DFT results

| Compound | Space group | Theory | Result |
|---|---|---|---|
| monoclinic Zr4AgSi4 | No. 12 | DFT (r2SCAN) | plasma energy ħω_p 2.99 eV; root-mean-square Fermi velocity 4.10 ×10⁵ m/s; product of electrical resistivity ρ and carrier mean free path λ 23.8 ×10⁻¹⁶ Ω m²; min. plasma freq. 2.86 eV; highest plasma frequency ω_p in any direction 3.15 eV; ρ_0λ along the best axis 21.3 ×10⁻¹⁶ Ω m² |
| HoRh2 | Fd-3m | DFT (r2SCAN) | plasma energy ħω_p 3.69 eV; root-mean-square Fermi velocity 4.41 ×10⁵ m/s; product of electrical resistivity ρ and carrier mean free path λ 16.3 ×10⁻¹⁶ Ω m² |
| monoclinic La2InGa2 | No. 12 | DFT (r2SCAN) | plasma energy ħω_p 1.32 eV; root-mean-square Fermi velocity 2.17 ×10⁵ m/s; product of electrical resistivity ρ and carrier mean free path λ 69.5 ×10⁻¹⁶ Ω m²; min. plasma freq. 1.27 eV; highest plasma frequency ω_p in any direction 1.38 eV; ρ_0λ along the best axis 63.9 ×10⁻¹⁶ Ω m² |
| tetragonal CaCu9Cd2 | No. 127 | DFT (r2SCAN) | plasma energy ħω_p 5.64 eV; root-mean-square Fermi velocity 6.91 ×10⁵ m/s; product of electrical resistivity ρ and carrier mean free path λ 11.4 ×10⁻¹⁶ Ω m²; min. plasma freq. 5.03 eV; highest plasma frequency ω_p in any direction 5.91 eV; ρ_0λ along the best axis 10.6 ×10⁻¹⁶ Ω m² |